First-principles data

Calculations on Cs3AcF7 (space group Cm) with HSE yield a calculated E$_{g}$ of 1.67 eV.
Calculations on Ti$_{3}$B$_{2}$ (space group P4/mbm, tetragonal) with r²SCAN yield a zz component of the B electric-field-gradient tensor in its principal axis system of 0.38 ×10²¹ V/m², a η$_{Q}$(B) of 0.44, a B NQCC (absolute value) of 0.373 MHz and a highest nuclear quadrupole resonance frequency of boron of 0.193 MHz.
Calculations on Sc4Sb3 (space group I-43d) with r²SCAN yield an elastic stiffness C11 of 139 GPa, an elastic stiffness C12 of 44.6 GPa and an elastic stiffness C44 of 35.8 GPa.
Calculations on LaRu2AsN (space group Cmcm) with r²SCAN yield a resistivity–mean free path product along the worst axis of 25.5 ×10⁻¹⁶ Ω m².
With r²SCAN, we obtain for Sr5PbO6 (space group C2/m) an energy spacing of the two uppermost valence bands of 0.96 eV.
Calculations on C28H20Cl2F10P2Pt (space group P-1) with r2SCAN+rVV10 yield an avg. Bader charge (Pt) of 0.24 e, an avg. Bader charge (C) of 0.08 e, an avg. Bader charge (P) of 1.88 e, an avg. Bader charge (H) of 0.07 e, an avg. Bader charge (Cl) of -0.49 e and an avg. Bader charge (F) of -0.67 e.
Calculations on C$_{30}$H$_{26}$F$_{8}$S$_{2}$ (space group P-1, triclinic) with HSE yield a calculated direct band gap of 3.16 eV and a calculated fundamental gap including spin–orbit effects of 2.81 eV.
With r2SCAN+rVV10, we obtain for Sn$_{3}$CuAs$_{4}$ (space group Pmn2$_{1}$, orthorhombic) a resistivity–mean free path product along the worst axis of 99.6 ×10⁻¹⁶ Ω m².
Calculations on Ag$_{2}$PtLa$_{3}$ (space group Cmmm, orthorhombic) with r²SCAN yield a spectral width of the hyperbolic regime of 0.00 eV and an average imaginary part of the interband relative permittivity (800–2500 nm) of 29.
Calculations on Cu$_{3}$Pd$_{4}$Mn$_{2}$ (space group C2/m, monoclinic) with r²SCAN yield a Cu–Cu nearest-neighbor distance of 2.55 Å, a closest Pd–Cu contact distance of 2.60 Å and a closest Mn–Pd contact distance of 2.65 Å.
Calculations on Cu$_{4}$Y$_{3}$As$_{4}$O$_{2}$ (space group I4/mmm, tetragonal) with r²SCAN yield a compression modulus of 95 GPa.
With r2SCAN+U+rVV10, we obtain for SnFe$_{2}$Br$_{8}$ (space group C2/m, monoclinic) a zz component of the Fe electric-field-gradient tensor in its principal axis system of -3.51 ×10²¹ V/m², a η$_{Q}$(Fe) of 0.53, a zz component of the Sn electric-field-gradient tensor in its principal axis system of -2.41 ×10²¹ V/m² and a η$_{Q}$(Sn) of 0.61.